Task: estimate the ωB97M-V//ωB97X-D3(BJ) result for the gas-phase ion-pair formation e⁻ + GaH(OMe) → Ga(OMe)⁺ + H⁻ + e⁻ (remark: not checked against measurements).
Answer: 0 K thermochemical threshold energy 9.13 eV

Task: estimate the ωB97M-V//ωB97X-D3(BJ) result for the gas-phase dissociative ionization e⁻ + Ag(PMe3) → Ag + PMe3⁺ + 2 e⁻ (remark: not checked against measurements).
Answer: 0 K thermochemical threshold energy 8.25 eV

Q: What does CCSD(T)//ωB97X-D3(BJ) give for the gas-phase dissociative ionization e⁻ + GeH3(vinyl) → GeH3 + C2H3⁺ + 2 e⁻ (remark: not checked against measurements)?
A: The 0 K thermochemical threshold energy is 12.28 eV.

Task: estimate the ωB97M-V//ωB97X-D3(BJ) result for the gas-phase ion-pair formation e⁻ + PH2(NHMe) → PH(NHMe)⁺ + H⁻ + e⁻ (remark: not checked against measurements).
Answer: 0 K thermochemical threshold energy 9.34 eV